According to DFT-r2SCAN, an In atom (bonded to 5 O; to 6 O without the defect; 2.55 Å from the defect) at an O vacancy holding one H (charge +1; as H on metal; the missing O was bonded to 1 In, 1 Ga and 1 Zn; nearest metals Ga at 1.9 Å, Zn at 2.3 Å, In at 2.6 Å, Zn at 3.0 Å and In at 3.5 Å) in amorphous InGaZnO_x (In/Ga/Zn molar ratio 4/2/3) (remark: such values missed their lab check, which had only other elements; a learned potential made the glass; the sign means little, as η is near 1) has a ¹¹⁵In nuclear quadrupole coupling constant (C_Q) of -172 MHz and an asymmetry ηQ of the quadrupole coupling tensor of 0.91. At the DFT-PBEsol level, Sr and Ti co-doped wurtzite AlN (4.17% and 4.17% of cation sites, respectively) (zero external stress, random alloy modelled by one Al44Sr2Ti2N48 SQS, no domain walls) (remark: the same calculation in r2SCAN+rVV10 missed its lab check) shows a piezoelectric tensor component d33 of 7.7 pm/V, a piezoelectric tensor component d31 of -3.0 pm/V, a piezoelectric tensor component d15 of -3.6 pm/V and an effective piezoelectric coefficient d33,f of a clamped film along c of 5.54 pm/V. At the DFT-r2SCAN level, a Ga atom (with a share of the trapped electrons; neighbours O at 1.86 and 1.87 Å; nearest metal Ga at 2.56 Å; 3.53 Å from the defect) at an O vacancy holding one H (charge -1; as H on metal; the missing O was bonded to 1 Ga and 2 Zn; nearest metals Ga at 1.8 Å, Zn at 2.0 Å, Zn at 2.7 Å, Ga at 3.0 Å and Ga at 3.3 Å) in amorphous InGaZnO4 (cooled at 3 K/ps) (remark: not checked against measurements; a learned potential made the glass; metals trap two of the electrons, and in HSE06 such forms are almost never as stable as charge +1; includes a lasting rearrangement of the glass; without the cell's charged background, about 0.2 eV higher per unit of positive charge; with the core hole its sign may differ) shows an initial-state ΔBE(Ga 1s) vs. the Ga mean in the defect-free film of 0.15 eV and an initial-state gallium 1s core-electron binding energy minus that of the same atom without the defect of -0.03 eV. At the DFT-PBEsol level, a kink in the A-type step on the (111) surface of Cu in Fm-3m (average over 9-fold coordinated Cu atoms (neighbors within 3.03 Å) on unreconstructed vicinal (15 13 23) with 8.3 Å wide terraces and 11.4 Å between kinks) shows an atomic shift from the bulk-truncated position perpendicular to the vicinal plane (positive toward the vacuum) of -0.03 angstrom, an average bond length change relative to bulk of -0.8 % and a mean energy of the filled d states (EF set to zero) of -2.60 eV. At the CCSD(T)//ωB97X-D3(BJ) level, AlH⁻ formation through loss of neutral CF3 in DEA to gaseous AlH(CF3) (remark: not checked against measurements) shows a thermochemical threshold at 0 K of 1.66 eV. According to HSE06 ΔSCF on r2SCAN+rVV10 geometries, an N atom (in C9H24N3Zr; bonded to 2 C and Zr, and to Si of the surface) of reacted Zr(NEtMe)4 (split into C9H24N3Zr (on O and Si) and C3H8N (on Si)) on dried a-SiO2 slab with a free OH coverage of 1.4 nm⁻² and strained Si exposed at the surface (adsorbate coverage of 0.69 per nm²) (remark: not checked against measurements; one small patch, and a learned potential made the glass; the surface is metastable, as it has a lower form; other products may be lower) has a shift in nitrogen 1s binding energy from that of nitrogen bonded to 2 C and Zr in gaseous tetrakis(ethylmethylamino)zirconium of 2.12 eV. At the a collision-limit estimate on ωB97M-V//PBE0-D3(BJ) level, the gas-phase reaction BMe(OMe)2 → B(OMe)2 + Me (remark: not checked against measurements) shows a maximum possible log10 k∞ at 200 °C, k∞ in s⁻¹ of -31.5, a maximum possible log10 k∞ at 300 °C, k∞ in s⁻¹ of -22.7 and a maximum possible log10 k∞ at 400 °C, k∞ in s⁻¹ of -16.6. At the rev-vdW-DF2 level, HCOOH* dissociation into HCO* and OH* on O-precovered Mo(110) (10.7 O/nm²) (surface cell area 1.12 nm²) (remark: this method missed its lab check on clean surfaces' barriers; the layer has a lower arrangement that the search missed; the barrier may be far too high, as the path may not begin at the reactant's lowest pose; counts from the reactant's rearranged layer; the top may be too high, as its layer is in a higher form than the reactant's) shows an Ea,rev (from separately adsorbed products) of 2.33 eV and a ΔEa,app (covered − clean), with gas-phase reference states of 1.14 eV. At the PBE0-D3(BJ) level, the gas-phase reaction CrO2(OiPr)2 → CrO2(OH)(OiPr) + propene (remark: not checked against measurements) shows a single-step barrier height in enthalpy at 298 K of 214.4 kJ mol⁻¹ and a STS − S_reactants at 298 K and 1 bar, single step of 12 J/(mol K). At the ωB97M-V//ωB97X-D3(BJ) level, gaseous Ir(OH)⁺ (cation of: hydroxoiridium) shows a lowest-energy spin multiplicity of 4. At the r2SCAN-D4//ωB97X-D3(BJ) level, the gas-phase dissociative electron attachment e⁻ + BuPO3H2 → nBu⁻ + PO(OH)2 (parent molecule: butylphosphonic acid) (remark: not checked against measurements) shows a thermochemical threshold at 0 K of 3.71 eV. At the scalar-relativistic r2SCAN level, an isolated pair of neutral Na and Cr atoms (lowest electronic state found, spin-unrestricted) (remark: spin-contaminated, so the true ground state's may differ) shows a N↑ − N↓ at 2.2 Å separation of 5, a N↑ − N↓ at 2.4 Å separation of 5 and a N↑ − N↓ at 2.6 Å separation of 5.